At the DFT-PBEsol level, Si8Ge7S [Cm, no. 8] (middle impurity pair) shows a shortest distance between the two S atoms of 3.999 Å.